At the PBEsol ΔSCF on r2SCAN+rVV10 geometries level, an N atom (in C6H16HfN2; bonded to 2 C and Hf; one of 2 alike) of the adsorbed product of the step O-H* + O-Hf(NEtMe)3* → (O)2Hf(NEtMe)2* + HNEtMe (earlier: Hf(NEtMe)4 binds at O-H and loses NEtMe as HNEtMe) on hydroxylated α-cristobalite SiO2(101) (single silanols, 4.9 OH/nm²) (adsorption density 0.61 nm⁻²) (remark: not checked against measurements; the product may have lower forms) shows a core-level N 1s binding-energy shift (relative to N bonded to 2 C and Hf in gaseous Hf(NEtMe)4) of 0.59 eV.

At the HSE06 ΔSCF on r2SCAN geometries level, N on Si's site in beta-Si3N4 (P63/m) (charge +1, atom: N with 4 N at 1.51 to 1.54 Å, part of the defect) (remark: such values missed their lab check) shows a core-level N 1s binding-energy shift (relative to the mean over N's sites in the perfect crystal) of 8.55 eV.